DFT results

r2SCAN gives a neutral Sc-on-Al antisite (8-fold site) in Sc4MoAl3 in I4/mmm (32-atom cell) a density of states within about 0.4 eV of the Fermi level of 0.592 states/eV per atom.
PBEsol predicts that N at the O position (NO) (4-fold site) in güggenite (Cu2MgO3) (1 in 24) has a density of states within about 0.4 eV of the Fermi level of 0.331 states/eV per atom.
OFR2 predicts that P at the Ge position (PGe) (site 2 of 5) in triclinic Sn2Ge5 in P-1 (1 in 20) has a density of states within about 0.4 eV of the Fermi level of 0.148 states/eV per atom.
PBEsol gives rhombohedral AlZr2C in R-3m a density of states within about 0.4 eV of the Fermi level of 0.421 states/eV per atom.
HSEsol gives Se at the O position (SeO) in rutile-type RuO2 (1 in 16) a density of states within about 0.4 eV of the Fermi level of 0.288 states/eV per atom.
HISS predicts that orthorhombic Ag5Pd7 in Pmm2 has a density of states within about 0.4 eV of the Fermi level of 0.418 states/eV per atom.
r2SCAN predicts that neutral antisite Nb on the Fe sublattice (NbFe) in cubic Co4FeNb in F-43m (24-atom cell) has a density of states within about 0.4 eV of the Fermi level of 1.100 states/eV per atom, a spin polarisation near the Fermi level of -37.64 %, a net spin moment of the cell of 29.62 μB and a largest spin moment on one atom of 2.842 μB.
HSE06 gives Hg at the Ga position (HgGa) (11-fold site) in trigonal Ga3Co2 in P-3m1 (5.56% Hg) a density of states within about 0.4 eV of the Fermi level of 0.546 states/eV per atom.
r²SCAN+rVV10 predicts that a neutral Ni vacancy (13-fold site) in Ni6In2N in P4/mmm (36-atom cell) has a density of states within about 0.4 eV of the Fermi level of 0.716 states/eV per atom.
HSE06 predicts that Mg at the In position (MgIn) in rhombohedral InAu2Sr in R-3m (1 in 8) has a density of states within about 0.4 eV of the Fermi level of 0.394 states/eV per atom.
r2SCAN gives neutral antisite Bi on the Mg sublattice (BiMg) (9-fold site) in trigonal Bi2IrMg6 in P31m (27-atom cell) a density of states within about 0.4 eV of the Fermi level of 0.263 states/eV per atom.
LDA gives S substituting for N in Y6In2NO in Fm-3m (25% S) a density of states within about 0.4 eV of the Fermi level of 0.506 states/eV per atom.
GAM gives a neutral interstitial He atom (He(i)) in hexagonal Bi2Ta3S6 in P6_3/mcm (44-atom cell) a density of states within about 0.4 eV of the Fermi level of 0.372 states/eV per atom.
PBEsol gives Si at the P position (SiP) (site 5 of 5) in trigonal Al6P5Sb in P3m1 (1 in 15) a density of states within about 0.4 eV of the Fermi level of 0.078 states/eV per atom.
HSE06 gives tetragonal V2Ca3O7 in I4/mmm a density of states within about 0.4 eV of the Fermi level of 0.225 states/eV per atom.
HSEsol predicts that a neutral interstitial C atom (C(i)) in hexagonal HfN in P6_3/mmc (36-atom cell) has a density of states within about 0.4 eV of the Fermi level of 0.196 states/eV per atom.
r2SCAN predicts that Ag at the In position (AgIn) (site 1 of 2) in tetragonal In3Pd12Pt in P4/mmm (1 in 6) has a density of states within about 0.4 eV of the Fermi level of 0.954 states/eV per atom.
r2SCAN predicts that S at the N position (SN) in hexagonal Ni3N in P6_322 (25% S) has a density of states within about 0.4 eV of the Fermi level of 0.583 states/eV per atom.
r²SCAN+rVV10 predicts that Mn at the Mo position (MnMo) (site 3 of 3) in orthorhombic Rh5Mo3 in Amm2 (1 in 12) has a density of states within about 0.4 eV of the Fermi level of 0.778 states/eV per atom, a spin polarisation near the Fermi level of 1.04 %, a net spin moment of the cell of 2.502 μB and a largest spin moment on one atom of 3.664 μB.
LDA gives a neutral interstitial Kr atom (Kr(i)) in triclinic Y5TeSe5 in P-1 (33-atom cell) a density of states within about 0.4 eV of the Fermi level of 0.351 states/eV per atom.
r2SCAN predicts that Nb at the Zr position (NbZr) (next to 2 C and 4 N) in tetragonal ZrHfCN in P4mm (1 in 12) has a density of states within about 0.4 eV of the Fermi level of 0.227 states/eV per atom.
PBEsol gives a neutral Si interstitial in CoNi3Si8 in Cmmm (24-atom cell) a density of states within about 0.4 eV of the Fermi level of 0.298 states/eV per atom.
mTASK gives V substituting for Cr in CrIr3 in Pm-3m (1 in 8) a density of states within about 0.4 eV of the Fermi level of 0.689 states/eV per atom, a spin polarisation near the Fermi level of 28.63 %, a net spin moment of the cell of 11.68 μB and a largest spin moment on one atom of 3.098 μB.
v2-sregTM predicts that a neutral O interstitial (O(i)) in orthorhombic Sc2YO4 in Cmcm (42-atom cell) has a density of states within about 0.4 eV of the Fermi level of 0.139 states/eV per atom.